Calculated properties

HSE06 predicts that defect chalcopyrite CdGa2Te4 has a formation enthalpy of -0.49 eV per atom.
Boltzmann equation in r²SCAN predicts that Ba2ZnS3 (Pnma) has a fraction of the phonon thermal conductivity carried by interband tunneling at 300 K (r2SCAN BTE) of 8.60 %, a lattice thermal conductivity anisotropy ratio κ_max/κ_min at 300 K (BTE, r2SCAN) of 1.38, a minimum over directions of the lattice thermal conductivity κl at 300 K from r2SCAN Boltzmann transport of 1.55 W/m-K, a r2SCAN Boltzmann-equation mean phonon linewidth relative to frequency at 300 K of 2.47 %, a κl,avg (300 K, phonon BTE, r2SCAN) of 1.85 W/m-K and a r2SCAN orientationally averaged lattice thermal conductivity κ_lat for 20 nm grains at 300 K of 0.887 W/m-K.